compound, space group, method, heat of formation [eV/atom]
YIn7N8, No. 123, LDA, -0.29